Calculated properties

MS1 run on tetragonal Ta3Cr (space group P4/mmm), -2% biaxial strain in the (100) plane finished: mean atomic volume = 15.8 A^3/atom
GGA-PBEsol run on Mg5Se3Te2 (space group Imm2) finished: mean atomic volume = 28.8 A^3/atom